Calculated properties

1. O interstitial defect in a low-density amorphous InGaZnO$_{4}$ network (5.24 g cm⁻³), at a site where it rests at charge 0 as a peroxide ion, with O bonded to Zn at 1.96 Å, Zn at 2.10 Å, In at 2.23 Å, and O bonded to Zn at 2.01 Å, In at 2.32 Å: HISS (remark: a learned potential made the glass; not checked against measurements, and a related check on crystals missed; a single hole may be bound too weakly; one site in one model; a lower form exists) U_eff -0.65 eV
2. gas-phase dissociative ionization e⁻ + ZnMe(NC4H8) → ZnMe + NC4H8⁺ (rearranged) + 2 e⁻, ligand: pyrrolidino: CCSD(T)//ωB97X-D3(BJ) (remark: not checked against measurements) 0 K thermochemical limit for the reaction 8.41 eV
3. fluorine occupying one selenium site in a single layer of 2H-WSe$_{2}$ in vacuum with both in-plane lattice constants expanded by 2%: rev-vdW-DF2 (remark: a lower bound, as the guest's own compounds aren't counted; not checked against measurements) energy of formation when neutral, tungsten-rich, taking fluorine from F$_{2}$ gas -1.00 eV, energy of formation when neutral, selenium-rich, taking fluorine from F$_{2}$ gas -0.28 eV
4. SiCl$_{4}$* → SiCl$_{3}$* + Cl* on a RuSi(110) slab (CsCl type, Ru/Si-terminated) with a preadsorbed Si coverage of 14.4 nm⁻², supercell area of 0.97 nm²: RPBE//rev-vdW-DF2 (remark: the surface itself rearranges; DFT didn't follow the whole path) activation energy of the reverse reaction from the separately adsorbed products 1.75 eV
5. slab of Ge(111) whose top-layer atoms are each capped with one H, etch step (*Ge)2GeF2 + HF(g) + H2O(g) → (*Ge)GeF3 + *GeH + H2O(g) (HF breaking the Ge-Ge back bond, with H2O as the proton's relay; once the site has reacted with 1 HF), cell area 1.25 nm²: RPBE//r²SCAN+rVV10 (remark: r2SCAN+rVV10 missed its lab check on barriers; a lower path may exist) ΔE‡ relative to the adsorbed reactants 2.22 eV, transition-state energy relative to the separated reactants 1.78 eV, transition-state energy relative to the adsorbed products 1.42 eV
6. the reaction Mo(C6H6)2* → Mo(C6H6)* + C6H6* on Mo/Si-terminated tetragonal MoSi2(110): harmonic transition-state theory on optB88-vdW//rev-vdW-DF2 (remark: the same calculation in rev-vdW-DF2 missed its lab check on barriers; DFT didn't follow the whole path) log10(k$_{1}$/s⁻¹), forward step, T = 200 °C -0.5, log10(k$_{1}$/s⁻¹), forward step, T = 300 °C 1.8, log10(k$_{1}$/s⁻¹), forward step, T = 400 °C 3.4, log10(k$_{rev}$/s⁻¹) at 300 °C, per site at unit coverages -16.4, log10 of the fraction of gas-phase collisions with the surface that lead to reaction at 300 °C -6.3
7. In2O3 (Ia-3) with Cl on 1.04% of the O sites (4.8×10²⁰ cm⁻³), periodic array of neutral dopants, at the undoped r2SCAN lattice, no spin-orbit coupling: TASK on r²SCAN geometries (remark: not checked against measurements) shift of the lowest VBM sublevel (doped − undoped) -0.145 eV, Bloch spectral weight of the lowest level of the split VBM 11 %, doping-induced shift of the second-lowest VBM-derived level -0.003 eV, spectral weight w of the second-lowest-lying state split from the VB edge 87 %
8. cubic AlSb, $\mathrm{Si_{Al}}$, charge state -1, Si relaxed off-center, resembling an interstitial–vacancy pair, free-carrier scattering neglected: r²SCAN + T-matrix and Boltzmann transport (remark: this method missed its lab check on dopants that give free carriers; the defect's scattering is probably a little low) k$_{L}$ (300 K, defect conc. 1e17 cm⁻³) 62.2 W m⁻¹ K⁻¹, κ$_{ph}$ (T = 300 K, n$_{def}$ = 1 × 10¹⁸ cm⁻³) 57.9 W m⁻¹ K⁻¹, lattice thermal conductivity at 300 K for a defect concentration of 1 × 10¹⁹ cm⁻³ 38.9 W m⁻¹ K⁻¹, lattice thermal conductivity κ$_{L}$ (300 K, 1e20 defects/cm³) 15.0 W m⁻¹ K⁻¹, 300 K lattice thermal conductivity at a defect density of 1E21 cm-3 5.11 W m⁻¹ K⁻¹